Calculated properties

Crystal	Case	Theory	Remark	Result
tBuCOOH adsorbed on amorphous Al2O3 with 7.2 OH per nm²	coverage 0.90 × 10¹⁴ cm⁻², molecular state	RPBE-D3//r²SCAN+rVV10	not checked against measurements; one small patch, and a learned potential made the glass; the surface is metastable, as it has a lower form	adsorption energy (negative if bound) -1.30 eV
SiH2I2 adsorbed on fluorinated β-Ga2O3(010), with 2.9 terminal F and 8.7 bridging F per nm²	coverage 0.73 per nm², intact	r²SCAN+rVV10	not checked against measurements; the surface is metastable, as it has a lower form; at best metastable, as a reacted form is lower in r2SCAN+rVV10	adsorption energy (negative if bound) -1.12 eV
OH adsorbed on hydroxylated monoclinic HfO2(-111), with 2.3 terminal OH and 2.3 bridging OH per nm²	coverage 0.76 per nm², intact	RPBE-D3//r²SCAN+rVV10	not checked against measurements	adsorption energy (negative if bound) -1.40 eV
BCl3 adsorbed at the hydroxylated (111) facet of bixbyite-structured In2O3 bearing 3.4 bridging OH groups per nm²	coverage 0.56 × 10¹⁴ cm⁻², molecular state	RPBE-D3//r²SCAN+rVV10	not checked against measurements	adsorption energy (negative if bound) -1.90 eV
NH3 on clean Co(0001)	coverage 1.19 × 10¹⁴ cm⁻², molecular state	rev-vdW-DF2	the same calculation in r2SCAN+rVV10 missed its lab check	adsorption energy (negative if bound) -0.90 eV
EtOH adsorbed on hydroxylated rutile SnO2(110), with 4.7 terminal OH and 4.7 bridging OH per nm²	coverage 0.78 per nm², intact	r²SCAN+rVV10	not checked against measurements; depends on the slab's thickness	adsorption energy (negative if bound) -0.75 eV
NMe3 adsorbed on bare monoclinic WO3(001)	coverage 0.92 per nm², intact	ωB97M-V//r²SCAN+rVV10	-	adsorption energy (negative if bound) -1.20 eV
SiF4 on clean Ir(111)	coverage 0.98 × 10¹⁴ cm⁻², molecular state	vdW-DF2	the same calculation in r2SCAN+rVV10 missed its lab check	adsorption energy (negative if bound) -0.23 eV
HCl adsorbed on Cl-terminated Ge(100)-(2×1) with one Cl per dimer atom	coverage 0.78 × 10¹⁴ cm⁻², molecular state	RPA+rSE@PBEsol//r²SCAN+rVV10	not checked against measurements	adsorption energy (negative if bound) -0.16 eV
BuOH adsorbed on amorphous Si2N2O with 1.7 NH2, 3.4 OH and 3.4 NH per nm²	coverage 0.85 × 10¹⁴ cm⁻², molecular state	rev-vdW-DF2//r²SCAN+rVV10	not checked against measurements; one small patch, and a learned potential made the glass; the surface is metastable, as it has a lower form	adsorption energy (negative if bound) -1.06 eV
CH3CH(CH3)OH adsorbed on Al-terminated γ-TiAl(110)	-	RPBE//rev-vdW-DF2	the same calculation in rev-vdW-DF2 missed its lab check	adsorption energy (negative if bound) -0.28 eV; formation energy (against CH4(g), H2O(g) and H2(g)) 2.31 eV
AlBrCl2/Al3Ti(110) (Al-terminated)	-	rev-vdW-DF2	this method missed its lab check	adsorption energy (negative if bound) -2.12 eV; formation energy (against Al(s), HBr(g), HCl(g) and H2(g)) -5.11 eV
HfBr4 on β-Si3N4(0001) (6.0 F/nm², 6.0 NH/nm²)	coverage 0.67 × 10¹⁴ cm⁻², molecular state	ωB97M-V//r²SCAN+rVV10	not checked against measurements	adsorption energy (negative if bound) -0.71 eV
dicobalt hexacarbonyl tert-butylacetylene adsorbed on α-cristobalite SiO2(101) with 4.9 Si-CH3 per nm²	coverage 0.61 × 10¹⁴ cm⁻², molecular state	rev-vdW-DF2//r²SCAN+rVV10	not checked against measurements	adsorption energy (negative if bound) -0.51 eV
cyclo[CH(SiH3)CHCHCHCH](ads) on NiSi2(111), Si-terminated	-	rev-vdW-DF2	this method missed its lab check	adsorption energy (negative if bound) -1.33 eV; formation energy (against SiH4(g), CH4(g) and H2(g)) 4.67 eV
HfCp(NMe2)3 adsorbed on bare Cu(111)	coverage 0.67 × 10¹⁴ cm⁻², molecular state	r²SCAN+rVV10	this method missed its lab check	adsorption energy (negative if bound) -1.52 eV
MoI3 on Mo/N-terminated β-Mo2N(001)	-	RPBE//rev-vdW-DF2	the same calculation in rev-vdW-DF2 missed its lab check; some starts fell apart, so it may be short-lived	adsorption energy (negative if bound) -3.33 eV; formation energy (against Mo(s), HI(g) and H2(g)) -2.99 eV
GaEt3 adsorbed on bare Rh(111)	coverage 1.01 × 10¹⁴ cm⁻², molecular state	r²SCAN+rVV10	this method missed its lab check; at best metastable, as a reacted form is lower in r2SCAN+rVV10	adsorption energy (negative if bound) -1.05 eV
H2O adsorbate on the clean (110) face of rutile-structured TiO2	coverage 0.87 × 10¹⁴ cm⁻², molecular state	r²SCAN+rVV10	depends on the slab's thickness	adsorption energy (negative if bound) -1.13 eV
tmeda adsorbed on Ni(111)	tmeda: tetramethylethylenediamine	rev-vdW-DF2	this method missed its lab check	adsorption energy (negative if bound) -1.58 eV; formation energy (against CH4(g), NH3(g) and H2(g)) 4.16 eV
SiI2(ads) on Mo(111)	-	rev-vdW-DF2	this method missed its lab check	adsorption energy (negative if bound) -4.08 eV; formation energy (against HI(g), SiH4(g) and H2(g)) -4.17 eV
Si2Cl6 on an AlN(0001) slab with NH2 on three out of four top Al atoms and NH3 on the others	coverage 1.00 × 10¹⁴ cm⁻², molecular state	rev-vdW-DF2//r²SCAN+rVV10	not checked against measurements; the slab has an unscreened polarization field; at best metastable, as a reacted form is lower in r2SCAN+rVV10	adsorption energy (negative if bound) -0.45 eV
BF3 adsorbed on Si(100)-(2×1), with one F on each dimer atom	coverage 0.85 per nm², intact	HSE06-D3//r²SCAN+rVV10	not checked against measurements	adsorption energy (negative if bound) -0.24 eV
CoCp(CO)2 adsorbed on bare bixbyite Y2O3(111)	coverage 0.52 × 10¹⁴ cm⁻², molecular state	r²SCAN+rVV10	not checked against measurements	adsorption energy (negative if bound) -2.02 eV
Cr(CO)6 on the bare (001) surface of TiSi2 in the C54 structure	coverage 0.64 × 10¹⁴ cm⁻², molecular state	optB88-vdW	not checked against measurements; the thin slab distorts; the surface is metastable, as it has a lower form	adsorption energy (negative if bound) -2.64 eV
SiF2 adsorbed on bare NiAl(110)	coverage 1.08 per nm², intact	r²SCAN+rVV10	this method missed its lab check	adsorption energy (negative if bound) -2.54 eV
atomic O adsorbed on amorphous Ta2O5 with 4.7 OH per nm²	coverage 0.79 per nm²	r²SCAN+rVV10	not checked against measurements; one small patch, and a learned potential made the glass; the surface is metastable, as it has a lower form; a bond of the surface opens	adsorption energy (negative if bound) -2.19 eV; adsorption energy (against half a free O2 molecule) 0.64 eV
Ta((CH3)3CN)(N(CH3)2)3 adsorbed on Si-terminated TaSi2(10-12)	-	rev-vdW-DF2	this method missed its lab check	adsorption energy (negative if bound) -2.30 eV; formation energy (against Ta(s), CH4(g), NH3(g) and H2(g)) 5.46 eV
CO2 on Al/Co-terminated CoAl(110)	-	RPBE//rev-vdW-DF2	the same calculation in rev-vdW-DF2 missed its lab check	adsorption energy (negative if bound) 0.01 eV; formation energy (against H2O(g), CH4(g) and H2(g)) 2.03 eV
SiFI3 adsorbed at the (011) face of IrSi with Si termination (axis convention b < a < c)	-	RPBE//rev-vdW-DF2	the same calculation in rev-vdW-DF2 missed its lab check; some starts fell apart, so it may be short-lived	adsorption energy (negative if bound) 0.36 eV; formation energy (against HF(g), SiH4(g), HI(g) and H2(g)) -2.45 eV
WOBr2(ads) on W(110)	-	rev-vdW-DF2	this method missed its lab check; some starts fell apart, so it may be short-lived	adsorption energy (negative if bound) -5.36 eV; formation energy (against W(s), HBr(g), H2O(g) and H2(g)) -3.91 eV
adsorbed SiH4 on the Si0.5Ge0.5(100)-2×1 surface with singly Cl-terminated dimers (one Cl per dimer atom)	coverage 0.82 × 10¹⁴ cm⁻², molecular state	RPBE-D3//r²SCAN+rVV10	not checked against measurements; one random arrangement of the alloy	adsorption energy (negative if bound) -0.13 eV